Calculated properties

With rev-vdW-DF2, we obtain for TiW2C2Si [Amm2, orthorhombic] an electronic DOS in a window of about ±0.2 eV centered on the Fermi energy of 0.696 states/eV per atom.